{"formula": "MgRh5", "sg": "R32", "case": "+1.2% biaxial strain in the (0001) plane", "xc": "HSE12s", "calculated bandgap energy [eV]": 0.0}